DFT results

Crystal  Case  Functional  Result
gaseous Al2(C2H6NO)2(Et)4 (C2H6NO has SMILES NCC[O-])  from the crystal with space group P21/c, 2 formula units per primitive cell  rev-vdW-DF2  electric dipole moment 0.00 D; lowest ω_harm 33 cm-1; mean r(Al–O) 1.910 Å; mean r(Al–C) 1.999 Å; mean r(Al–N) 2.250 Å
gaseous Ta(NtBu)(OH)3  -  PBE0-D3(BJ)  molecular dipole moment 2.48 D; highest occupied molecular orbital eigenvalue, ε_HOMO -7.17 eV; calculated HOMO–LUMO gap 6.60 eV; ZPE 436.6 kJ mol⁻¹; standard entropy S° at 298 K 465 J/(mol K); strongest infrared absorption peak, harmonic wavenumber 3960 cm-1